When AuNa2 (#140) is calculated with r2SCAN, the crystallographic density Dx is 5.39 g cm⁻³, the cohesive energy of the solid is 2.14 eV atom⁻¹ and the N(EF) is 0.29 per eV per atom.

We ran r2SCAN on cubic NiGdSb and found that its crystallographic density Dx is 8.66 g cm⁻³, its signed distance to the hull of all other phases (positive above) is -45 meV/atom and its cohesive energy of the solid is 4.69 eV atom⁻¹.

When AlMgBO4 (#82) is calculated with r2SCAN, the crystallographic density Dx is 2.95 g cm⁻³. In the lab, AlMgBO4 (sinhalite, Pnma) shows a density of 3.48 g/cm³ (specific gravity).

When Ru3PrB2 (#191) is calculated with r2SCAN, the crystallographic density Dx is 9.55 g cm⁻³, the signed distance to the hull of all other phases (positive above) is 49 meV/atom and the N(EF) is 0.63 per eV per atom.

We ran r2SCAN on Ga3Au4MnCs (#1) and found that its crystallographic density Dx is 9.77 g cm⁻³, its signed distance to the hull of all other phases (positive above) is 36 meV/atom, its cohesive energy of the solid is 3.20 eV atom⁻¹ and its N(EF) is 0.28 per eV per atom.

When Al2CuCl7 (#5) is calculated with r2SCAN+rVV10, the crystallographic density Dx is 2.51 g cm⁻³, the signed distance to the hull of all other phases (positive above) is 37 meV/atom and the cohesive energy of the solid is 3.66 eV atom⁻¹.

When CsZn4SbP2 (P4/mmm) is calculated with r2SCAN, the crystallographic density Dx is 5.11 g cm⁻³, the signed distance to the hull of all other phases (positive above) is 26 meV/atom, the cohesive energy of the solid is 2.32 eV atom⁻¹ and the N(EF) is 0.10 per eV per atom.

We ran r2SCAN on Fe4Tl3F13 (#139) and found that its crystallographic density Dx is 6.67 g cm⁻³, its cohesive energy of the solid is 4.12 eV atom⁻¹ and its N(EF) is 1.00 per eV per atom.

We ran PBE on CuOs9 (#187) and found that its crystallographic density Dx is 20.84 g cm⁻³, its signed distance to the hull of all other phases (positive above) is 67 meV/atom, its cohesive energy of the solid is 7.85 eV atom⁻¹ and its N(EF) is 0.61 per eV per atom.

When Gd3PSe3 (#161) is calculated with PBE, the crystallographic density Dx is 7.41 g cm⁻³, the signed distance to the hull of all other phases (positive above) is 22 meV/atom and the cohesive energy of the solid is 5.00 eV atom⁻¹.

When I2O5 (diiodine pentoxide) (#7) is calculated with r2SCAN+D4, the crystallographic density Dx is 5.04 g cm⁻³. Measurements on I2O5 (P21/c) find a density of 4.98 g/cm³ (298 K).

We ran r2SCAN on LaSeO4Br (#7) and found that its crystallographic density Dx is 5.28 g cm⁻³, its signed distance to the hull of all other phases (positive above) is 11 meV/atom and its cohesive energy of the solid is 4.59 eV atom⁻¹.

We ran r2SCAN+rVV10 on PdICl (P21/c) and found that its crystallographic density Dx is 5.46 g cm⁻³, its signed distance to the hull of all other phases (positive above) is 3 meV/atom and its cohesive energy of the solid is 2.89 eV atom⁻¹.

We ran r2SCAN+rVV10 on orthorhombic cesium calcium iodide (#62) and found that its crystallographic density Dx is 4.13 g cm⁻³, its signed distance to the hull of all other phases (positive above) is 15 meV/atom and its cohesive energy of the solid is 3.31 eV atom⁻¹. In experiments on CsCaI3 (Pnma), the density is 4.1 g/cm³ (single crystal).

When CsMg4P3 (P4/mmm) is calculated with r2SCAN+rVV10, the crystallographic density Dx is 2.71 g cm⁻³, the signed distance to the hull of all other phases (positive above) is -2 meV/atom and the cohesive energy of the solid is 3.16 eV atom⁻¹.

We ran r2SCAN on SnTi2PbO6 (#25) and found that its crystallographic density Dx is 6.39 g cm⁻³, its signed distance to the hull of all other phases (positive above) is 48 meV/atom and its cohesive energy of the solid is 5.76 eV atom⁻¹.

We ran r2SCAN on ReVSi2As2 (#11) (spin polarisation off) and found that its crystallographic density Dx is 8.01 g cm⁻³, its cohesive energy of the solid is 4.86 eV atom⁻¹ and its N(EF) is 0.10 per eV per atom.

When Si2O2NF (#4) is calculated with optB86b-vdW, the crystallographic density Dx is 2.69 g cm⁻³ and the signed distance to the hull of all other phases (positive above) is 14 meV/atom.

We ran PBE on PtYb (#221) and found that its crystallographic density Dx is 14.58 g cm⁻³, its signed distance to the hull of all other phases (positive above) is 26 meV/atom, its cohesive energy of the solid is 4.62 eV atom⁻¹ and its N(EF) is 2.40 per eV per atom.

We ran r2SCAN on ZnRu2Si2 (#139) and found that its crystallographic density Dx is 7.04 g cm⁻³, its cohesive energy of the solid is 4.94 eV atom⁻¹ and its N(EF) is 0.142 per eV per atom.

We ran r2SCAN+rVV10 on BiCaO2I (#11) and found that its crystallographic density Dx is 5.98 g cm⁻³, its signed distance to the hull of all other phases (positive above) is 19 meV/atom and its cohesive energy of the solid is 4.41 eV atom⁻¹.

We ran r2SCAN+U on GaCsO2 (#42) and found that its crystallographic density Dx is 4.43 g cm⁻³.

When NaCrH4 (Cm) is calculated with r2SCAN, the crystallographic density Dx is 2.16 g cm⁻³ and the cohesive energy of the solid is 2.42 eV atom⁻¹.

When half-Heusler NiCrSb is calculated with PBE, the crystallographic density Dx is 7.55 g cm⁻³, the signed distance to the hull of all other phases (positive above) is 164 meV/atom, the cohesive energy of the solid is 3.87 eV atom⁻¹ and the N(EF) is 0.70 per eV per atom.

We ran r2SCAN+rVV10 on MoRb3I3Br3 (#173) and found that its crystallographic density Dx is 3.27 g cm⁻³, its signed distance to the hull of all other phases (positive above) is 95 meV/atom, its cohesive energy of the solid is 3.00 eV atom⁻¹ and its N(EF) is 0.00 per eV per atom.

We ran r2SCAN on Na2Pb2O5 (P21/m) and found that its crystallographic density Dx is 7.24 g cm⁻³, its signed distance to the hull of all other phases (positive above) is 25 meV/atom and its cohesive energy of the solid is 3.74 eV atom⁻¹.

We ran r2SCAN on Lu3BC3 (#63) and found that its crystallographic density Dx is 9.81 g cm⁻³, its signed distance to the hull of all other phases (positive above) is -43 meV/atom, its cohesive energy of the solid is 6.64 eV atom⁻¹ and its N(EF) is 0.107 per eV per atom.

When WTaS (#129) is calculated with PBE, the crystallographic density Dx is 12.38 g cm⁻³, the signed distance to the hull of all other phases (positive above) is 204 meV/atom, the cohesive energy of the solid is 6.95 eV atom⁻¹ and the N(EF) is 0.76 per eV per atom.

When NaNi2Se2 (I4/mmm) is calculated with r2SCAN, the crystallographic density Dx is 5.38 g cm⁻³, the signed distance to the hull of all other phases (positive above) is 52 meV/atom, the cohesive energy of the solid is 3.63 eV atom⁻¹ and the N(EF) is 0.46 per eV per atom.

We ran r2SCAN on In3CoHf5 (#107) and found that its crystallographic density Dx is 11.75 g cm⁻³, its cohesive energy of the solid is 5.11 eV atom⁻¹ and its N(EF) is 0.603 per eV per atom.

We ran r2SCAN+U on CrAlNaO5 (#4) (spin polarisation off) and found that its crystallographic density Dx is 2.54 g cm⁻³.

We ran r2SCAN on LiGaO2 (lithium gallium oxide) (#152) and found that its crystallographic density Dx is 4.34 g cm⁻³, its signed distance to the hull of all other phases (positive above) is 104 meV/atom and its cohesive energy of the solid is 4.64 eV atom⁻¹. When LiGaO2 (phase not stated) is measured, the density is 4187 kg/m³ (single crystal, orthorhombic 2mm).